Calculated properties

[PBEsol] rock-salt ZrN(001) [Fm-3m, No. 225], 6.8 Å film (remark: doubtful): electron work function = 2.3 eV; vs experiment: ZrN (Fm-3m): work function 3.9 eV
[PBEsol] SrLa2ZrO6 [R3]: second-order elastic constant C33 = 117.3 GPa, second-order elastic constant C44 = 45.50 GPa, max. Γ phonon freq. (computed cell) = 613.0 cm-1, Poisson's ratio (Voigt–Reuss–Hill average) = 0.313, longitudinal sound velocity v_l (polycrystalline) = 5.453 km/s, isotropic aggregate V_S = 2.846 km/s
[HSE06] Mo1 Nb1 Ta6 [Cmmm, No. 65], neutral C interstitial, 32-atom cell: DOS within ~0.4 eV of E_F = 0.870 states/eV per atom
[PET-OMAD-S (machine-learned potential)] ordered Na0.25Li0.75HSe [P2, No. 3]: V/N = 19 Å³/atom